Simulation summary

r2SCAN, of the electrons alone, at long wavelengths run on scheelite-type samarium arsenate finished: refractive index = 1.927, birefringence = 0.032